When C2H2 on Zn/Ir(111) at an Zn precoverage of 15.5 atoms/nm² (supercell area of 1.03 nm²) is calculated with rev-vdW-DF2, the q_Bader(ads) is -0.74 e, the work function shift upon adsorption is -0.21 eV and the top harmonic vibrational frequency of the adsorbed species is 2959 cm⁻¹. We ran HSE06 (partly with r2SCAN force constants) + T-matrix and Boltzmann transport on a Cr-for-B substitution in zinc blende boron nitride (defect density 1e20 cm-3, +1 charge state, 2 unpaired spins, electron-phonon scattering not included) (remark: the same calculation in r2SCAN missed its lab check on dopants that give free carriers; the defect's scattering is probably a little low; leaves out scattering by the defect's spin or reorientation; from a small supercell, whose images affect the defect strongly) and found that its reduction in lattice thermal conductivity at room temperature is 58 % and its defect-induced thermal resistivity at room temperature is 1.5 m K/kW. When the gas-phase reaction Ti(C5Me5)(OH)3 → Ti(C5Me5)(OH)2 + OH is calculated with a collision-limit estimate on CCSD(T)//PBE0-D3(BJ) (remark: not checked against measurements), the upper limit of log10 k∞ (k∞ in s⁻¹) at 200 °C is -27.1, the upper limit of log10 k∞ (k∞ in s⁻¹) at 300 °C is -19.1 and the upper limit of log10 k∞ (k∞ in s⁻¹) at 400 °C is -13.5. We ran B3LYP-D4/C-PCM on HF2⁻-induced Ge–Ge cleavage of Ge(GeH3)2F-GeH3 in water (cluster model for Ge) (microsolvated by 3 extra waters, 1 mol/L etchant, associative route) (remark: this method missed its lab check; ωB97M-V's barriers for Ge and SiGe are far above those from measured etch rates) and found that its increase in Gibbs energy at 25 °C across the pair of points setting the barrier in ωB97M-V is 145.2 kJ/mol. We ran CCSD(T)//PBE0-D3(BJ) on the gas-phase reaction TiCp2Cl2 + H2 → TiCpHCl2 + CpH (remark: not checked against measurements) and found that its single-step enthalpy of the transition state relative to separated reactants at 298 K is 198.0 kJ/mol. We ran B3LYP-D4/C-PCM on the fourth intermediate in the aqueous cleavage of the Si-O bond of Si(OH)3-OGa(OH)2(H2O) (a cluster model of a silicate of Ga) by HF with H3O⁺ (3 further explicit waters, etchant at 1 mol/L, its parts already together, associative path; at this point: adduct) and found that its length of the Si–O bond to the leaving group is 1.829 Å, its Si-F bond length (entering group) is 1.713 Å and its angle of the new bond relative to the bond to the leaving group is 178 deg. When bis(ethylcyclopentadienyl)ruthenium adsorbed on β-Si3N4(0001) with 6.0 OH and 6.0 NH per nm² (1.50 nm² cell, gas at 10 Pa) is calculated with transition-state theory on HSE06-D3(BJ)//r2SCAN+rVV10 (remark: not checked against measurements; the slab has a lower form), the log10(θ) at adsorption-desorption equilibrium for the intact molecule, 250 °C, reactions ignored is -5.7. When gaseous Ru(CO)4(NMe3) (name: tetracarbonyl(trimethylamine)ruthenium) is calculated with ωB97M-V//ωB97X-D3(BJ), the change in cation energy upon geometry optimization from the neutral structure is -1.05 eV.